Calculations on orthorhombic Sr3Zn8In3 (space group Immm, No. 71) with DFT-r2SCAN yield an interband ε2 (3 eV) of 7.9 and an interband ε2 (5 eV) of 4.2.

With DFT-r2SCAN, we obtain for tetragonal YPt6Sn (space group P4/mmm, No. 123) a shear modulus of 66.7 GPa, a Young's modulus of 180 GPa, a Poisson ratio of 0.35, a density of 17.1 g/cm³, a hydrostatic bulk modulus of 202 GPa and a universal anisotropy index of 0.48.

With DFT-r2SCAN, we obtain for Y2CoAgC (space group P4/mmm) a plasma frequency of 3.12 eV, a rms Fermi velocity of 4.02 ×10⁵ m/s, a resistivity times mean free path of 21.5 ×10⁻¹⁶ Ω m², a lowest plasma frequency of 3.00 eV, a highest plasma frequency of 3.35 eV and a resistivity times mean free path along best axis of 20.3 ×10⁻¹⁶ Ω m².

Calculations on monoclinic AgPdTi2F11 (space group C2/m, No. 12) with DFT-r2SCAN yield an electron density of states mass of 20 m_e, an effective density of conduction states at 300 K of 2.2e+21 per cm³, a distance to the next conduction band of its spin of 0.10 eV, a hole mass of 5.0 m_e, a hole density of states mass of 14 m_e and an effective density of valence states at 300 K of 1.3e+21 per cm³.

With DFT-HSE06, we obtain for tetragonal CaIn2Se4 (space group I422, No. 97) a calculated least direct gap of 2.55 eV and a calculated band gap with spin-orbit coupling of 2.35 eV.

Calculations on orthorhombic IrAsS (space group Pmn21, No. 31) with DFT-r2SCAN yield a nearest neighbours (As–S) of 2.34 Å and a nearest neighbours (Ir–S) of 2.39 Å.

With r²SCAN+U, we obtain for trigonal AcCrOsO6 (space group P312, No. 149) a states at Fermi level with spin-orbit coupling of 0.07 per eV per atom.

With DFT-r2SCAN, we obtain for cubic ScNi4Au (space group F-43m, No. 216) a sizes of spin moments (with spin-orbit coupling, Ni) of 0.28 μB and a net spin moment (with spin-orbit coupling) of 0.89 μB per formula unit.

Calculations on hexagonal LaMg3Ag2 (space group P6/mmm, No. 191) with DFT-r2SCAN yield a colour CIELAB (L*) of 84, a colour CIELAB (a*) of 4, a colour CIELAB (b*) of 8 and a colour CIELAB (C*) of 9.

Calculations on tetragonal Mg2Rh4AlSn (space group P4/mmm, No. 123) with DFT-r2SCAN yield a mean Bader charge (Mg) of 1.61 e, a mean Bader charge (Rh) of -1.39 e, a mean Bader charge (Al) of 1.83 e and a mean Bader charge (Sn) of 0.52 e.

Calculations on monoclinic Rb2PbPuTe4 (space group P2/m, No. 10) with r²SCAN+rVV10 yield a field gradient Vzz (Pb) of 4.01 ×10²¹ V/m² and a field gradient's asymmetry (Pb) of 0.29.

With DFT-r2SCAN, we obtain for MgGa4Al (space group P-6m2) an electrons per atom (filled shells, Ga 4s) of 1.1, a band centre from the Fermi level (filled shells, Ga 4s) of -6.62 eV, an electrons per atom (filled shells, Ga 4p) of 2.3, a band centre from the Fermi level (filled shells, Ga 4p) of -3.84 eV, an electrons per atom (filled shells, Al 3p) of 1.6 and a band centre from the Fermi level (filled shells, Al 3p) of -4.93 eV.

With DFT-r2SCAN, we obtain for spinel CuFeRh4S8 (space group F-43m, No. 216) a bulk modulus of 115 GPa.

With DFT-r2SCAN, we obtain for monoclinic K(F2)2(HF2) (space group C2/m, No. 12) an electron density of states mass of 6.1 m_e, an effective density of conduction states at 300 K of 3.7e+20 per cm³, a distance to the next conduction band of 0.06 eV, a hole mass of 11 m_e, a hole density of states mass of 15 m_e and an effective density of valence states at 300 K of 1.5e+21 per cm³.

Calculations on trigonal LaIn2Ge2 (space group P-3m1, No. 164) with DFT-r2SCAN yield a plasma frequency of 3.62 eV, a rms Fermi velocity of 5.90 ×10⁵ m/s, a resistivity times mean free path of 24.2 ×10⁻¹⁶ Ω m², a lowest plasma frequency of 1.47 eV, a highest plasma frequency of 4.31 eV and a resistivity times mean free path along best axis of 17.6 ×10⁻¹⁶ Ω m².

Calculations on orthorhombic Y7AgS5 (space group Cmcm, No. 63) with DFT-r2SCAN yield a states at the Fermi level of 0.52 per eV per atom.

With DFT-HSE06, we obtain for tetragonal GdLuV2O8 (space group I-4m2, No. 119) a calculated band gap of 4.5 eV.

Calculations on tetragonal LaPtCuGe2 (space group P4/nmm, No. 129) with DFT-r2SCAN yield an interband ε2 (3 eV) of 12 and an interband ε2 (5 eV) of 6.9.

With DFT-r2SCAN, we obtain for trigonal Ba3In2Ga4 (space group P3m1, No. 156) a states at the Fermi level per eV per atom of its element (Ba 5d) of 0.41, a states at the Fermi level per eV per atom of its element (In 5s) of 0.010, a states at the Fermi level per eV per atom of its element (In 5p) of 0.40, a states at the Fermi level per eV per atom of its element (Ga 4s) of 0.011 and a states at the Fermi level per eV per atom of its element (Ga 4p) of 0.33.

With r²SCAN+rVV10, we obtain for rhombohedral Cs4Th3PuS8 (space group R-3m, No. 166) a sizes of spin moments (with spin-orbit coupling, Pu) of 4.87 μB.

Calculations on CaZn3Al4 (space group P4/mmm) with DFT-r2SCAN yield a quadrupole coupling size (Al) of 0.884 MHz and a highest NQR line (Al) of 0.253 MHz.

With DFT-r2SCAN, we obtain for tetragonal Tl2AgF6 (space group P42/mnm, No. 136) a reflectance (450 nm) of 2 %, a reflectance (550 nm) of 12 %, a reflectance (633 nm) of 7 % and a reflectance (650 nm) of 7 %.

With r²SCAN+rVV10, we obtain for orthorhombic HoSI (space group Pmmn, No. 59) a formation energy of -2.1 eV/atom.

With r²SCAN+rVV10, we obtain for monoclinic C5H6BiCl4N (space group Cc, No. 9) an electrons per atom (filled shells, N 2p) of 3.5, a band centre from the valence band top (filled shells, N 2p) of -7.04 eV, an electrons per atom (filled shells, H 1s) of 0.7, a band centre from the valence band top (filled shells, H 1s) of -6.16 eV, an electrons per atom (filled shells, Bi 6s) of 2.0 and a band centre from the valence band top (filled shells, Bi 6s) of -8.81 eV.

Calculations on tetragonal ScIrCuSi2 (space group I-4m2, No. 119) with DFT-r2SCAN yield an interband ε2 (3 eV) of 10 and an interband ε2 (5 eV) of 8.9.

With DFT-r2SCAN, we obtain for tetragonal Mg5ZnIn4 (space group P4/mmm, No. 123) an electrons per atom (filled shells, Zn 3d) of 10, a band centre from the Fermi level (filled shells, Zn 3d) of -7.61 eV, an electrons per atom (filled shells, In 5s) of 1.4, a band centre from the Fermi level (filled shells, In 5s) of -5.45 eV, an electrons per atom (filled shells, In 5p) of 2.8 and a band centre from the Fermi level (filled shells, In 5p) of -3.05 eV.

With DFT-r2SCAN, we obtain for rhombohedral SrHgF6 (space group R-3m, No. 166) a hole mass (in the ab plane) of 2.5 m_e and a hole mass (along c) of 1.0 m_e.

Calculations on MoCoNi2 (space group Cmcm) with DFT-r2SCAN yield a largest spin moment within a sphere of 1.42 μB.

With DFT-r2SCAN, we obtain for hexagonal V5Si3N (space group P63/mcm, No. 193) a nearest neighbours (V–N) of 2.03 Å and a nearest neighbours (V–Si) of 2.46 Å.

With DFT-r2SCAN, we obtain for monoclinic RuZn2Ga (space group P21/m, No. 11) a mean Bader charge (Ru) of -0.70 e, a mean Bader charge (Zn) of 0.21 e and a mean Bader charge (Ga) of 0.29 e.

With r²SCAN+U, we obtain for rhombohedral K2MnW3O12 (space group R-3m, No. 166) an effective density of valence states at 300 K of 4.6e+20 per cm³, a distance to the next valence band of its spin of 0.01 eV and a distance to the valence top of the other spin of 0.01 eV.

Calculations on tetragonal Sr2Cu3InGa4 (space group P-4m2, No. 115) with DFT-r2SCAN yield a states at the Fermi level per eV per atom of its element (Sr 4d) of 0.46, a states at the Fermi level per eV per atom of its element (Cu 3d) of 0.12, a states at the Fermi level per eV per atom of its element (In 5s) of 0.018, a states at the Fermi level per eV per atom of its element (In 5p) of 0.26, a states at the Fermi level per eV per atom of its element (Ga 4s) of 0.047 and a states at the Fermi level per eV per atom of its element (Ga 4p) of 0.49.